| formula | symmetry | theory | atomic volume [Å³/atom] |
|---|---|---|---|
| RhPt | P4/mmm | MS-PBEl | 14.3 |